| Formula | Functional | Result |
|---|---|---|
| fourfold vacancy beside Sn in polar HfO2 at Δμ(O) = −3.9 eV | VASP (PBEsol, Makov-Payne) | thermal ionization energy of the first trapped electron 2.33 eV; optical ionisation energy of the first captured electron 3.61 eV; U parameter of the defect centre -0.445 eV |
| complex of a 4-fold coordinated vacancy with neighboring Nb and Mg atoms in Y$_{2}$O$_{3}$ for Δμ(O) = −4 eV | VASP (PBEsol, Makov-Payne) | thermal ionization energy of the first trapped electron 2.11 eV; lattice relaxation energy for the first electron 1.02 eV; U parameter of the defect centre 0.530 eV; E$_{b}$ 0.848 eV |